DFT results

We ran HSE06 on an Ir-for-Ga substitution (IrGa) in wurtzite GaN in P63mc (charge 0, spin 1, about Cs symmetry, nucleus: N with 3 Ga at 1.91 to 1.96 Å and 1 Ir at 2.04 Å, 2.04 Å from the atom with the most spin, mean of 2 alike) and found that its isotropic ¹⁴N hyperfine coupling a is 7.96 MHz, its axial ¹⁴N hyperfine coupling b (A∥ = a + 2b) is 2.24 MHz, its quadrupole coupling eQVzz/h of ¹⁴N is 0.78 MHz, its field-gradient asymmetry η is 0.39, its net spin on the atom (in its Voronoi cell) is 0.149 electrons and its net s spin on the atom (in its PAW sphere) is 0.006 electrons.

We ran r2SCAN molecular dynamics on the recoil ejection of Si from the surface of bare CoSi2(111), ending in a Si-Co-Si trilayer (kick along the outward normal to the Si atom, which has 3 Si-Si and 3 Si-Co bonds to the surface and is outermost, 1.10 nm² cell at 0 K, one trajectory after a recoil of 6.962 eV) and found that its magnetic moment within the Si's atomic spheres (at 7.9 fs) is 0.00 μB, its magnetic moment within the Si's atomic spheres (at 16.46 fs) is 0.00 μB, its magnetic moment within the Si's atomic spheres (at 24.56 fs) is 0.00 μB, its magnetic moment within the Si's atomic spheres (at 36.2 fs) is 0.00 μB, its magnetic moment within the Si's atomic spheres (at 50.89 fs) is 0.48 μB and its magnetic moment within the Si's atomic spheres (at 66.29 fs) is 0.52 μB.